Calculated properties

Nb$_{3}$Au$_{2}$ (space group I4/mmm), substitutional Ca impurity at the Au site, 1/10 substitution; GGA-PBEsol; substitution energy: 1.22 eV
Mg$_{4}$PtPdGe$_{2}$, (11$\bar{2}$0)-cut slab, thickness of about 9 Å, with substitution of the outermost Mg by Cd; AM05; density of electronic states g(E) within roughly 0.2 eV on either side of the Fermi level: 0.279 states/eV per atom
SnClI (space group Pnma), substitutional Se impurity at the Cl site, 1/8 substitution; rev-vdW-DF2 (remark: doubtful: the moment doesn't fit the electron count, so bands are partly filled on this k-mesh); total spin magnetic moment of the cell: 0.805 Bohr magnetons; maximum local spin moment: 0.168 Bohr magnetons
ordered Ga$_{0.6}$Al$_{0.4}$Sb (space group C2), (100) surface plane, 14.5 Å thick film; HSE; VBM depth below vacuum: 5.14 eV
V$_{4}$Pd$_{4}$Ag$_{3}$Au (space group C2); PET-OMat-S (machine-learned potential); bulk modulus: 139 GPa
Ca$_{2}$Zn$_{3}$Ga$_{4}$Si (space group C222), substitutional Hg impurity at the Ga site (site 2 of 3), 1/12 substitution; r²SCAN; density of electronic states g(E) within roughly 0.4 eV on either side of the Fermi level: 0.247 states/eV per atom
Zr$_{2}$ZnAl (space group I4/mmm), (100) surface plane, 8.6 Å thick film; HISS (remark: doubtful: it includes the strain energy of another functional's geometry); specific surface energy: 1.77 J/m2
IrRhCuSi (space group F$\bar{4}$3m), neutral vacancy on the Cu sublattice, 32-atom host supercell, chemical potentials taken from the elemental phases; SCAN+rVV10 (remark: doubtful: it includes the strain energy of another functional's geometry); E$_{form}$: 0.20 eV